First-principles data

Q: What does r2SCAN+rVV10 give for the reaction Ge2H6(g) → Ge2H5* + H* (dissociative adsorption) at the two atoms of one dimer (bare Si and bare Si) on 2×1-reconstructed clean Si(001) (2.36 nm² slab cell)?
A: The d(Ge-Si) of the new bond, product is 2.38 Å and the d(H-Si) of the new bond, product is 1.49 Å.